Task: estimate the r2SCAN+rVV10 result for Pm-3m YMg(100) on R-3m LaCuO2(01-12).
Answer: shortest distance across 2.14 Å and interface dipole 0.95 eV